First-principles data

crystal, system, method, remark, "intrinsic switching field from the maximum slope of the energy path, forward [MV/cm]", "ideal coercive field from the steepest point of the switching energy profile, backward [MV/cm]"
wurtzite AlN with Mg on 8.33% of the cation sites and Si on 8.33% of the cation sites, "(0001) film at -1% biaxial strain, one quasi-random Al40Mg4Si4N48 cell, uniform polarization reversal through the layered hexagonal structure", DFT-PBEsol, the same calculation in r2SCAN+rVV10 missed its lab check; real films switch at far lower fields, 39.9, 39.4
Pca2₁ HfO2 with 3.12% Sc on cation sites and 1.56% H on anion sites, "unstressed, a single quasi-random Hf31ScO63H supercell, uniform P reversal in which polar and spacer layers trade places", DFT-PBEsol, the same calculation in r2SCAN+rVV10 missed its lab check; another path to the same state is lower; real films switch at far lower fields, 17.5, 16.3
polar orthorhombic (Pca21) Hf0.5Zr0.5O2 with S on 6.25% of the anion sites, "stress-free, one quasi-random Hf16Zr16O60S4 cell, uniform polarization reversal with oxygen crossing the cation planes, through Pbcm", DFT (LDA), the same calculation in r2SCAN+rVV10 missed its lab check; real films switch at far lower fields, 9.3, 9.3
Si-doped wurtzite ZnO with Si on 2.08% of cation sites and charge-compensating vacancies on 2.08% of cation sites, "0 GPa, one Zn46SiO48 quasirandom supercell, spatially uniform +P to −P switching through P6_3/mmc", DFT-PBEsol, the same calculation in r2SCAN+rVV10 missed its lab check; real films switch at far lower fields, 18.8, 18.9
wurtzite-type AlN with zinc substituted on 16.7% and titanium on 16.7% of the cation sites, "film orientation (0001), biaxial strain +1%, one Al32Zn8Ti8N48 SQS, switching path: uniform, via layered hexagonal", DFT (LDA), the same calculation in r2SCAN+rVV10 missed its lab check; real films switch at far lower fields, 21.9, 21.2
wurtzite-type GaN with magnesium substituted on 16.7% and hafnium on 16.7% of the cation sites, "film orientation (0001), biaxial strain +2%, one Ga32Mg8Hf8N48 SQS, switching path: uniform, via layered hexagonal", DFT (r2SCAN), the same calculation in r2SCAN+rVV10 missed its lab check; real films switch at far lower fields, 21.2, 21.3
"Y/Ta co-substituted Pca2₁ Hf0.5Zr0.5O2 (Y on 6.25% of cation sites, Ta on 6.25% of cation sites)", "(001) film, 0% biaxial strain, Hf14Zr14Y2Ta2O64 SQS cell, homogeneous polarization switching via the tetragonal phase", r²SCAN+rVV10, this method missed its lab check; real films switch at far lower fields, 13.8, 11.9
"Ce-substituted Pca2₁ Hf0.5Zr0.5O2, 12.5% of cation sites", "(111) epitaxial film, biaxial strain of -2%, alloy modelled by one Hf14Zr14Ce4O64 SQS, spatially uniform switching where the spacer layers turn polar and the polar layers turn into spacers", DFT (LDA), the same calculation in r2SCAN+rVV10 missed its lab check; real films switch at far lower fields, 6.3, 4.8
polar orthorhombic Hf0.5Zr0.5O2 (space group 29) with cation-site Ba at 6.25% and compensating O vacancies on 3.12% of the O sublattice, "Hf15Zr15Ba2O62 SQS (one configuration), (111) film strained biaxially by -2%, collective polarization reversal, anions crossing the cation planes, Pbcm-mediated", DFT (r2SCAN), the same calculation in r2SCAN+rVV10 missed its lab check; real films switch at far lower fields, 15.8, 17.4
wurtzite-type Al0.67Sc0.33N with magnesium substituted on 4.17% and titanium on 4.17% of the cation sites, "0 GPa, one Al28Sc16Ti2Mg2N48 quasirandom supercell, spatially uniform +P to −P switching through P6_3/mmc", r²SCAN+rVV10, this method missed its lab check; real films switch at far lower fields, 9.1, 8.2
"La/V co-substituted Pca2₁ HfO2 (La on 6.25% of cation sites, V on 6.25% of cation sites)", "zero stress, one Hf28La2V2O64 SQS supercell, coherent switching, oxygen moving across the cation planes, Pbcm pathway", DFT (LDA), the same calculation in r2SCAN+rVV10 missed its lab check; real films switch at far lower fields, 15.6, 12.8
wurtzite-type AlN with beryllium substituted on 8.33% and titanium on 8.33% of the cation sites, "0 GPa, one Al40Be4Ti4N48 quasirandom supercell, spatially uniform +P to −P switching through P6_3/mmc", DFT (r2SCAN), the same calculation in r2SCAN+rVV10 missed its lab check; real films switch at far lower fields, 22.3, 22.0
polar orthorhombic Hf0.5Zr0.5O2 (space group 29) with cation-site Ba at 3.12% and compensating O vacancies on 1.56% of the O sublattice, "Zr16Hf15BaO63 SQS (one configuration), (001) film strained biaxially by -2%, collective polarization reversal, anions crossing the cation planes, Pbcm-mediated", DFT (r2SCAN), the same calculation in r2SCAN+rVV10 missed its lab check; real films switch at far lower fields, 18.2, 19.8
Cd-doped wurtzite ZnO with Cd on 8.33% of cation sites, "film orientation (0001), biaxial strain +2%, one Zn44Cd4O48 SQS, switching path: uniform, via layered hexagonal", DFT (LDA), the same calculation in r2SCAN+rVV10 missed its lab check; real films switch at far lower fields, 20.4, 20.4
"Y/W co-substituted Pca2₁ ZrO2 (Y on 6.25% of cation sites, W on 3.12% of cation sites)", "zero stress, one Zr29Y2WO64 SQS supercell, coherent switching path through the t-phase", r²SCAN+rVV10, this method missed its lab check; real films switch at far lower fields, 8.6, 8.5
"Al/V co-substituted Pca2₁ HfO2 (Al on 6.25% of cation sites, V on 6.25% of cation sites)", "zero stress, one Hf28Al2V2O64 SQS supercell, coherent switching, oxygen moving across the cation planes, Pbcm pathway", DFT (LDA), the same calculation in r2SCAN+rVV10 missed its lab check; real films switch at far lower fields, 14.8, 13.5